DFT results

With ωB97M-V/SMD//B3LYP-D4, we obtain for Si–Si bond rupture on H₂O attack in aqueous medium (silicon represented by the cluster Si(SiH3)F2–SiH3) (3 further explicit waters, in pure water, associative path) (remark: this method missed its lab check; the change with temperature is unreliable) an activation free energy at 80 °C (largest rise from the reactants or any earlier minimum) of 88.6 kJ/mol, a common logarithm of the transition-state theory (TST) rate per bond per second in pure water at 80 °C of -0.2, an activation free energy at 160 °C (largest rise from the reactants or any earlier minimum) of 102.3 kJ/mol and a common logarithm of the transition-state theory (TST) rate per bond per second in pure water at 160 °C of 0.6.
Calculations on the reaction Ta(NH)F2* → TaNF2* + H* on N-terminated ε-TaN(10-11) with harmonic transition-state theory on optB88-vdW//rev-vdW-DF2 (remark: the same calculation in rev-vdW-DF2 missed its lab check on barriers) yield a base-10 logarithm of the forward reaction rate constant in s⁻¹ at 200 °C of 4.7, a base-10 logarithm of the forward reaction rate constant in s⁻¹ at 300 °C of 6.1, a base-10 logarithm of the forward reaction rate constant in s⁻¹ at 400 °C of 7.2 and a common logarithm of the rate constant of the back reaction in s⁻¹ per site, at 300 °C and unit coverages of -1.5.
With RPBE at r²SCAN's lattice, we obtain for a complex of a germanium atom occupying an aluminum lattice site and an interstitial hydrogen atom in sapphire (Al2O3) (charge -1, C3 symmetry, local vibrational mode: the 2nd highest of 2, a bend or wag of H across its bonds to Ge and Al, 2-fold degenerate) a harmonic frequency of 1151 cm⁻¹.
Calculations on one Cr atom on unsupported monolayer hexagonal BN containing a Stone-Wales defect with HSE06+rVV10 on r²SCAN+rVV10 geometries (remark: not checked against measurements; the atom heals the defect; a trap on the path costs more to leave; from below, a trap on the path costs more to leave; the highest hop lies on one face, not in the crossing) yield an E_a for penetration of the sheet from above, from the landing site of 0.73 eV and a permeation barrier through the sheet from the lower side, relative to the adsorption site where the atom lands of 0.85 eV.